Task: estimate the r2SCAN result for a neutral Ga vacancy in Pt$_9$Ga$_3$B$_4$ (platinum gallium boride) in P$\bar{6}$2c (Ga-rich).
Answer: defect formation enthalpy ΔH$_f$ 1.73 eV

Task: estimate the PBEsol result for a neutral N vacancy in η-carbide-type Mo$_3$Co$_3$N (N-rich).
Answer: defect formation enthalpy ΔH$_f$ 1.96 eV

Q: What does r2SCAN give for a neutral Ga vacancy in MnGaF$_5$ (manganese gallium fluoride) in C2/c (Ga-rich)?
A: The defect formation enthalpy ΔH$_f$ is 6.54 eV.

Q: What does r2SCAN+rVV10 give for a neutral Sb vacancy in MgSb4Se7 in P-3m1 (Sb-rich)?
A: The defect formation enthalpy ΔH$_f$ is 1.05 eV.

Q: What does r2SCAN+U give for a neutral O vacancy in SrCoGe2O6 in C2/c (O-rich)?
A: The defect formation enthalpy ΔH$_f$ is 3.58 eV.

Q: What does r2SCAN+rVV10 give for a neutral I vacancy in AuI$_3$ (gold iodide) in P2$_1$/c (I-rich)?
A: The defect formation enthalpy ΔH$_f$ is 0.84 eV.

Q: What does r2SCAN+rVV10 give for a neutral Te vacancy in Cd3In2Te6 in C2 (Te-rich)?
A: The defect formation enthalpy ΔH$_f$ is 1.99 eV.

Q: What does r2SCAN give for a neutral In vacancy in BaPd$_2$In$_3$ intermetallic in Cmcm (In-rich)?
A: The defect formation enthalpy ΔH$_f$ is 1.39 eV.

Task: estimate the r2SCAN+rVV10 result for a neutral Se vacancy in ordered Mg$_{0.75}$Cd$_{0.25}$Se in Pmn2$_1$ (Se-rich).
Answer: defect formation enthalpy ΔH$_f$ 3.82 eV

Task: estimate the r2SCAN result for a neutral O vacancy in Ac$_5$Rh$_2$O$_{12}$ (actinium rhodium oxide) in C2/m (O-rich).
Answer: defect formation enthalpy ΔH$_f$ 2.55 eV

Q: What does r2SCAN+rVV10 give for a neutral Cu vacancy in CuHg$_2$GaTe$_4$ (copper mercury gallium telluride) in I$\bar{4}$2m (Cu-rich)?
A: The defect formation enthalpy ΔH$_f$ is 0.10 eV.

Q: What does r2SCAN give for a neutral O vacancy in Ti5NbO12 in C2/m (O-rich)?
A: The defect formation enthalpy ΔH$_f$ is 5.20 eV.

Task: estimate the r2SCAN+U result for a neutral O vacancy in Li2NiO2 in P-3m1 (O-rich).
Answer: defect formation enthalpy ΔH$_f$ 6.08 eV

Q: What does r2SCAN give for a neutral O vacancy in LiRu$_2$O$_6$ (lithium ruthenium oxide) in P4$_2$/mnm (O-rich)?
A: The defect formation enthalpy ΔH$_f$ is 1.32 eV.

Task: estimate the r2SCAN result for a neutral Ga vacancy in ErIrGa intermetallic in Pnma (Ga-rich).
Answer: defect formation enthalpy ΔH$_f$ 2.51 eV

Task: estimate the r2SCAN result for a neutral Ga vacancy in Pd$_3$Cu$_3$Ga$_2$ intermetallic in P$\bar{4}$m2 (Ga-rich).
Answer: defect formation enthalpy ΔH$_f$ 1.87 eV